Calculated properties

When a neutral vacancy on the Ni sublattice in V2CoNiSi2 [No. 166] (supercell size: 24 atoms) is calculated with PBEsol+DMFT, the long-time d-shell moment in the paramagnet (maximum over sites) is 0.730 μB and the largest equal-time local magnetic moment of any d shell is 2.084 μB.
When the Zr2CrZn (110) surface [No. 123] (4.6 Å thin film) is calculated with BEEF-vdW, the magnetic moment is 0.28 Bohr magnetons per atom.
When the Ga2AlNP2 (100) surface [No. 119] (3.6 Å thin film) is calculated with PBEsol, the calculated E_gap is 1.15 eV.
We ran LAK on the GaAl4P4As (010) surface [No. 8] (5.8 Å thin film) and found that its calculated smallest valence-to-conduction band gap at the same k-point is 1.043 eV.
When a neutral Na-on-Ba antisite in Na3Ba3PBi2 [No. 157] (supercell size: 27 atoms) is calculated with r²SCAN, the average nearest-neighbor outward relaxation at the defect site is -0.053 Å and the maximum host-atom displacement is 0.163 Å.
We ran PBEsol on Mn on the Co site (site 1 of 3) in Ru2RhCo3Al6 [No. 1] (1-in-9 replacement) and found that its DOS within ~0.4 eV of E_F is 0.399 states/eV per atom, its spin polarization P close to the Fermi level is -10.08 %, its total magnetic moment per cell is 3.317 μB and its largest local magnetic moment (spin contribution) is 2.779 μB.
We ran rVV10 on a freestanding sheet of Mn2GeI6 [No. 162] (1L) (remark: not the ground state) and found that its electron affinity χ is 4.20 eV.
We ran HSE03+SOC on the BaZnSe2 (101) surface [No. 84] (8.5 Å thin film) and found that its electron affinity χ is 2.96 eV.